crystal, symmetry, theory, volume per atom [Å³ per atom]
Ti5C2N3, R-3m, GGA-PBEsol, 9.5
AlB2N3, Cm, r2SCAN+rVV10, 8.9